At the RPBE//r²SCAN+rVV10 level, the reaction H2S(g) → S(surface) + H2(g) on S-adsorbed Cu(111) (θ = 18.2 S/nm², initially adsorbate-free surface) (0.66 nm² surface cell) (remark: r2SCAN+rVV10 missed its lab check; a rebuilt layer, which a real surface needn't reach) shows an average reaction energy from zero to this coverage of -0.17 eV.

At the rev-vdW-DF2//r²SCAN+rVV10 level, the reaction O(surface) + F2(g) → 2 F(surface) + 1/2 O2(g) on F-bearing a-HfO2 in a rearranged geometry after 1:2 exchange of O for F at 2.5 O sites/nm² (1.20 nm² surface cell) (remark: not checked against measurements; a rebuilt layer, which a real surface needn't reach; one patch of a glass that a learned potential made; the slab may be too thin) shows an average reaction energy from zero to this coverage of -4.47 eV.

According to r²SCAN+rVV10, the reaction 1/2 Br2(g) → Br(surface) on Br-adsorbed Mo(110) (θ = 3.6 Br/nm², initially adsorbate-free surface) (0.84 nm² surface cell) (remark: this method missed its lab check) has an average reaction energy from zero to this coverage of -3.09 eV and a mean reaction energy between 1.2 nm⁻² and this coverage of -3.10 eV.

At the r²SCAN+rVV10 level, the reaction 1/2 Br2(g) → Br(surface) on Br-covered Ge(100) at 1.6 Br atoms/nm², starting from the clean p(2×2) buckled-dimer surface (1.28 nm² surface cell) (remark: this method missed its lab check on metals) shows an average reaction energy from zero to this coverage of -2.02 eV.

At the RPBE//r²SCAN+rVV10 level, the reaction HCl(g) → HCl(surface, split or whole) on initially bare β-Si3N4(10-10), after adsorbing 6.8 HCl per nm² (1.32 nm² cell) (remark: not checked against measurements; a rebuilt layer, which a real surface needn't reach) shows an average reaction energy from zero to this coverage of -2.15 eV and a mean reaction energy between 4.5 nm⁻² and this coverage of -0.11 eV.

At the RPA@PBEsol//r²SCAN+rVV10 level, the reaction Cl(surface) + HF(g) → F(surface) + HCl(g) on Si(100)(2×1)-Cl (one Cl atop each dimer atom) with 3.4 F per nm² substituted for Cl (1.18 nm² surface cell) (remark: r2SCAN+rVV10 missed its lab check on metals) shows an average reaction energy from zero to this coverage of -0.15 eV.

According to HSE06//r²SCAN+rVV10, the reaction HF(g) → HF(surface, split or whole) on initially bare Si0.5Ge0.5(100), with buckled dimers (p(2×2)), after adsorbing 0.8 HF per nm² (1.23 nm² cell) (remark: r2SCAN+rVV10 missed its lab check on metals; one random arrangement of the alloy) has an average reaction energy from zero to this coverage of -2.43 eV.

At the (RPA+rSE)@PBEsol//r²SCAN+rVV10 level, the reaction NH2(surface) + HBr(g) → Br(surface) + NH3(g) on AlN (0001) face bearing NH3 on one in four first-layer Al atoms and NH2 on all the others, once Br has displaced 1.0 NH2/nm² (1.00 nm² surface cell) (remark: not checked against measurements; the polar slab has an unscreened field) shows an average reaction energy from zero to this coverage of -0.94 eV.

At the rev-vdW-DF2//r²SCAN+rVV10 level, the reaction HI(g) → I(surface) + 1/2 H2(g) on initially bare RuAl(110), after adsorbing 1.0 I per nm² (1.00 nm² cell) (remark: r2SCAN+rVV10 missed its lab check; its electronic state is in doubt; r2SCAN+rVV10's magnetism here may be an artefact) shows an average reaction energy from zero to this coverage of -2.12 eV.

According to r²SCAN+rVV10, the reaction HCl(g) → HCl(surface, split or whole) on α-quartz SiO2(0001) with 9.7 geminal silanols per nm², after adsorbing 0.7 HCl per nm² (1.44 nm² cell) (remark: not checked against measurements) has an average reaction energy from zero to this coverage of -0.31 eV.

At the RPBE//r²SCAN+rVV10 level, the reaction O(surface) + H2S(g) → S(surface) + H2O(g) on clean amorphous InGaZnO4 surface after O-to-S exchange at 3.4 sites per nm² (1.16 nm² surface cell) (remark: not checked against measurements; one patch of a glass that a learned potential made) shows an average reaction energy from zero to this coverage of -1.11 eV and a mean reaction energy between 1.7 nm⁻² and this coverage of -0.93 eV.

According to RPA@PBEsol//r²SCAN+rVV10, the reaction HCl(g) → HCl(surface, split or whole) on surface obtained by adsorbing 14.4 HCl per nm² on bare a-Al2O3 (1.11 nm² surface cell) (remark: not checked against measurements; a rebuilt layer, which a real surface needn't reach; one patch of a glass that a learned potential made) has an average reaction energy from zero to this coverage of -0.67 eV.

At the rev-vdW-DF2//r²SCAN+rVV10 level, the reaction 1/2 O2(g) → O(surface) on O-adsorbed Rh(100) (θ = 10.5 O/nm², initially adsorbate-free surface) (1.15 nm² surface cell) (remark: r2SCAN+rVV10 missed its lab check; a rebuilt layer, which a real surface needn't reach) shows an average reaction energy from zero to this coverage of -1.82 eV and a mean reaction energy between 7.0 nm⁻² and this coverage of -1.35 eV.

According to r²SCAN+rVV10, the reaction H(g) → H(surface) on H-adsorbed Ni(110) (θ = 5.9 H/nm², initially adsorbate-free surface) (0.68 nm² surface cell) (remark: this method missed its lab check; its electronic state is in doubt) has an average reaction energy from zero to this coverage of -2.85 eV.

According to rev-vdW-DF2//r²SCAN+rVV10, the reaction 1/2 O2(g) → O(surface) on O-adsorbed Al(110) (θ = 26.7 O/nm², initially adsorbate-free surface) (0.90 nm² surface cell) (remark: r2SCAN+rVV10 missed its lab check; a rebuilt layer, which a real surface needn't reach) has an average reaction energy from zero to this coverage of -4.98 eV and a mean reaction energy between 17.8 nm⁻² and this coverage of -5.20 eV.

According to HSE06//r²SCAN+rVV10, the reaction H2O(g) → O(surface) + H2(g) on O/diamond(100), coverage 1.0 O nm⁻², adsorbed on the clean 2×1 reconstruction with symmetric dimers (1.01 nm² surface cell) (remark: r2SCAN+rVV10 missed its lab check on metals; r2SCAN+rVV10's magnetism here may be an artefact) has an average reaction energy from zero to this coverage of 0.33 eV.